DFT results

corundum-type Ga2O3, antimony substituting for gallium (Sb_Ga)
functional: DFT-HSE06
nearest-neighbour distance dNN of Sb (neighbour: O), charge +2: 1.94 Å
off-centre displacement of the Sb atom at charge +2: 0.08 Å
nearest-neighbour distance dNN of Sb (neighbour: O), charge 0: 2.15 Å
off-centre displacement of the Sb atom at charge 0: 0.19 Å